Computed values

DFT-PBEsol gives intermetallic Co2Pt2Ni3 [R-3m, No. 166] a computed bandgap of 0.00 eV.
r²SCAN+SOC gives a (001)-oriented surface of intermetallic Ta6WMo5 [Immm, No. 71] (20.3 Å slab) a computed bandgap of 0.00 eV.
DFT (LDA) gives intermetallic TaMo3Rh2Co2 [Fmm2, No. 42] a computed bandgap of 0.00 eV.
rev-vdW-DF2 predicts that a nanosheet of tin sesquiselenide [P-3m1, No. 164] (1 monolayer) has a computed bandgap of 0.00 eV.
DFT-HSE06 predicts that a (10-11)-oriented surface of intermetallic NiSn [P6/mmm, No. 191] (11.4 Å slab) has a computed bandgap of 0.00 eV.
TASK gives HfSeH2 [R-3m, No. 166] a computed bandgap of 1.43 eV.
DFT-r2SCAN gives a (101) film of Fe8N (about 8 Å thick, with Al for the outermost Fe) a computed bandgap of 0.00 eV.
DFT-PBEsol gives intermetallic SrAuBi [P-6m2, No. 187] a computed bandgap of 0.00 eV.
DFT-HSE06 predicts that a (100)-oriented surface of lanthanum iridium rhodium antimonide LaIrRhSb2 [P4/nmm, No. 129] (4.6 Å slab) has a computed bandgap of 0.00 eV.
DFT-HSE06 predicts that a (010)-oriented surface of intermetallic CsRbTlBi [Imm2, No. 44] (9.4 Å slab) has a computed bandgap of 0.20 eV.
r²SCAN+SOC predicts that the (110) surface of CaAgGa4 [C2/m] (15.3 Å film) has a computed bandgap of 0.00 eV.
DFT (LDA) gives a nanosheet of ZrHf4STe9 [Cm, No. 8] (2 monolayers) a computed bandgap of 0.00 eV.
DFT-HSE06 predicts that a nanosheet of hafnium tin platinum sulfide HfSnPtS6 [P312, No. 149] (2 monolayers) has a computed bandgap of 2.38 eV.
HISS predicts that a (010)-oriented surface of potassium lithium thorium sulfide K2Li2ThS4 [C2/m, No. 12] (4.1 Å slab) has a computed bandgap of 4.01 eV.
DFT-r2SCAN predicts that a (100)-oriented film of hafnium titanium carbide Hf4TiC5 (approx. thickness: 7 Å, orientation: {310} (parent cubic basis)) has a computed bandgap of 0.00 eV.
HISS gives a (010)-oriented surface of Rb2HOBr [P21/m, No. 11] (6.6 Å slab) a computed bandgap of 4.90 eV.
WC predicts that the (010) surface of Mg2MnGaN4 [Pmn21] (11.4 Å film) has a computed bandgap of 0.00 eV.
DFT-HSE06 gives intermetallic Pt2Au2Cu3 [P-1, No. 2] a computed bandgap of 0.00 eV.
DFT-HSE06 predicts that NpOS [P4/nmm, No. 129] (remark: doubtful) has a computed bandgap of 0.00 eV.
HSEsol gives the scandium copper phosphide ScCu4P2 [R-3m, No. 166] a computed bandgap of 0.00 eV.
DFT-HSE06 predicts that Ti2PBi [P63/mmc] has a computed bandgap of 0.00 eV.
HSEsol predicts that a (010)-oriented surface of SrCF [C2/m, No. 12] (4.1 Å slab) has a computed bandgap of 4.64 eV.
DFT-HSE06 predicts that a (110)-oriented surface of intermetallic SrAgBi [F-43m, No. 216] (12.5 Å slab) has a computed bandgap of 0.40 eV.
HSEsol gives a (110)-oriented film of intermetallic PtAuGa2 (film thickness ~9 Å, plane indexed on the ordered lattice) a computed bandgap of 0.00 eV.
DFT-r2SCAN predicts that the titanium tin platinum selenide TiSnPtSe6 [P312, No. 149] has a computed bandgap of 0.40 eV.
DFT-HSE06 predicts that a (010)-oriented surface of intermetallic ScHfAu4 [C2/m, No. 12] (3.5 Å slab) has a computed bandgap of 0.00 eV.
DFT-r2SCAN gives the lanthanum aluminum tin silicide LaAl2SnSi [Cmcm, No. 63] a computed bandgap of 0.00 eV.
DFT-HSE06 gives ZnPo [F-43m] a computed bandgap of 0.42 eV.
PBEsol+DMFT gives a nanosheet of niobium tungsten molybdenum selenide NbWMoSe6 [Cm, No. 8] (1 monolayer) a computed bandgap of 0.00 eV.
HSE12s predicts that the (110) surface of Fe2Ni5 [C2/c] (8.0 Å film) has a computed bandgap of 0.00 eV.
DFT-PBEsol predicts that intermetallic TiTa2W8 [C2/m, No. 12] has a computed bandgap of 0.00 eV.
DFT-HSE06 gives intermetallic AuCu3Sn2Bi2 [P3m1, No. 156] a computed bandgap of 0.00 eV.